We ran OFR2 on the orthorhombic Ag2In (001) surface (No. 63) (12.0 Å slab) and found that its work function Φ is 4.22 eV.
When the (11-20) surface of YbHgSn (P63mc) (9.6 Å film) is calculated with r2SCAN meta-GGA (remark: doubtful: the cells may differ in a second way, such as a distortion that only some of them made, so their differences needn't come from the stated change), the work function Φ is 4.10 eV.
When the tetragonal Rb4IrO4 (100) surface (No. 87) (4.1 Å slab) is calculated with DFT (PBEsol) (remark: not the ground state), the work function Φ is 1.51 eV.
We ran HSE06 hybrid DFT on the (001) surface of PtSbAs (P21/c) (9.4 Å film) and found that its work function Φ is 4.95 eV.
We ran DFT (PBEsol) on a (010) slab of lapieite (CuNiSbS3) (7.4 Å slab) and found that its work function Φ is 5.24 eV.
We ran HSEsol on a (11-20) film of Ti2O3 (about 8 Å thick, with Se for the outermost O) and found that its work function Φ is 4.73 eV.
We ran DFT (PBEsol) on the cubic ScHfIrCu (110) surface (No. 216) (6.8 Å slab) and found that its work function Φ is 3.88 eV.
We ran r2SCAN meta-GGA on a (0001) surface slab of Al (~14 Å thick) and found that its work function Φ is 4.08 eV.
When the tetragonal La3ZnIn2 (110) surface (No. 123) (8.0 Å slab) is calculated with HSE06 hybrid DFT, the work function Φ is 3.23 eV.
We ran SG4 on a (001) film of Ti5WRu6 (about 13 Å thick ({110} on the underlying cubic axes), with Al for the outermost Ru) and found that its work function Φ is 4.47 eV.
We ran DFT-LDA on the orthorhombic CaMgIn (100) surface (No. 62) (7.7 Å slab) and found that its work function Φ is 3.22 eV.
We ran HISS on the monoclinic RuCo2Ni2Al5 (11-20) surface (No. 8) (6.1 Å slab) and found that its work function Φ is 4.86 eV.